Computed values

When an added O atom (bonded to 3 Ga at 1.95 to 2.00 Å; 0.3 Å into the amorphous SiO2 from the interface at the Ga face (0001) of GaN) at a Ga dangling bond (backed by three N) with added O (charge -1; 0.2 Å into the GaN from the interface at the Ga face (0001) of GaN) in a stack of GaN/SiO2 heterostructure formed on the polar surfaces of GaN is calculated with HSE06 ΔSCF (remark: atoms' shifts narrowly missed their lab check; one small model of the interface), the oxygen 1s binding energy minus its average over the interior of the amorphous SiO2 lacking the defect is -2.69 eV. When the AsH3 adsorption complex on clean Pd(111) (0.95 intact molecules per nm²) is calculated with RPBE (remark: the same calculation in r2SCAN+rVV10 missed its lab check; at best metastable, as a reacted form is lower in r2SCAN+rVV10), the ΔE_ads (negative means binding) is -0.56 eV.